First-principles data

According to ωB97X-D3(BJ), gaseous Ga(GeH3)Cl2⁺ (doublet, cation of: dichloro(germyl)gallium) has a Ga–Ge separation of 2.710 angstrom, a distance from the gallium centre to a ligand chlorine atom of 2.069 angstrom, a bond angle ∠(Cl–Ga–Cl) of 144 degrees, a smallest chlorine–gallium–germanium angle of 107 degrees and a maximum Cl–Ga–Ge valence angle of 109 degrees.

At the PBE0-D3(BJ) level, gaseous Ga(GeH3)Cl2 shows a Ga-Ge bond distance, center to ligand of 2.408 angstrom, a Ga-Cl bond distance, center to ligand of 2.135 angstrom, an IAO net atomic charge on the central gallium atom of 0.63 e and a q_Bader(Ga), central atom of 1.14 e.